DFT results

## orthorhombic Na2ZnH2Te in Pmmn
an optimally tuned hybrid (PBE-based) results
optimally tuned αSR: 40.2 %
mean-square spread of the Wannier orbital chosen for optimal tuning: 3.00 Å²

## tetragonal Be2Ge3As2Te in P-4m2
an optimally tuned hybrid (PBE-based) results
optimally tuned αSR: 28.7 %
mean-square spread of the Wannier orbital chosen for optimal tuning: 1.84 Å²

## rhombohedral Ba3In4O9 in R32
an optimally tuned hybrid (PBE-based) results
optimally tuned αSR: 23.4 %
mean-square spread of the Wannier orbital chosen for optimal tuning: 1.64 Å²

## Ta3NbO4(AsO4)4 in P21
an optimally tuned hybrid (PBE-based) results
optimally tuned αSR: 29.6 %
mean-square spread of the Wannier orbital chosen for optimal tuning: 0.93 Å²

## VO(AsO4) in P21/c
an optimally tuned hybrid (PBE-based) results
optimally tuned αSR: 24.5 %
mean-square spread of the Wannier orbital chosen for optimal tuning: 1.83 Å²

## monoclinic Cd2Zn2Te3Se in C2
an optimally tuned hybrid (PBE-based) results
optimally tuned αSR: 34.4 %
mean-square spread of the Wannier orbital chosen for optimal tuning: 3.57 Å²

## tetragonal GaTaO4 in I41md
an optimally tuned hybrid (PBE-based) results
optimally tuned αSR: 24.3 %
mean-square spread of the Wannier orbital chosen for optimal tuning: 1.03 Å²

## trigonal KCdZn2(BO3)2F in P-31c
an optimally tuned hybrid (PBE-based) results
optimally tuned αSR: 33.1 %
mean-square spread of the Wannier orbital chosen for optimal tuning: 0.93 Å²

## TlSe-type TlInSe2
an optimally tuned hybrid (PBE-based) results
optimally tuned αSR: 26.6 %
mean-square spread of the Wannier orbital chosen for optimal tuning: 3.30 Å²

## trigonal Sr2CaO3 in P-3m1
an optimally tuned hybrid (PBE-based) results
optimally tuned αSR: 26.6 %
mean-square spread of the Wannier orbital chosen for optimal tuning: 1.38 Å²

## orthorhombic Al3AsP2 in Cmc21
an optimally tuned hybrid (PBE-based) results
optimally tuned αSR: 29.5 %
mean-square spread of the Wannier orbital chosen for optimal tuning: 2.78 Å²

## Be2GaPN4 in Pmn21
an optimally tuned hybrid (PBE-based) results
optimally tuned αSR: 27.3 %
mean-square spread of the Wannier orbital chosen for optimal tuning: 1.31 Å²

## CsGaSe2-mC16
an optimally tuned hybrid (PBE-based) results
optimally tuned αSR: 34.2 %
mean-square spread of the Wannier orbital chosen for optimal tuning: 2.68 Å²

## orthorhombic Cs2ZnTe2 in Ibam
an optimally tuned hybrid (PBE-based) results
optimally tuned αSR: 39.6 %
mean-square spread of the Wannier orbital chosen for optimal tuning: 3.36 Å²

## monoclinic CuSi2P3 in Cc
an optimally tuned hybrid (PBE-based) results
optimally tuned αSR: 21.6 %
mean-square spread of the Wannier orbital chosen for optimal tuning: 2.94 Å²

## hexagonal PbBe4TiO7 in P63mc
an optimally tuned hybrid (PBE-based) results
optimally tuned αSR: 26.1 %
mean-square spread of the Wannier orbital chosen for optimal tuning: 1.33 Å²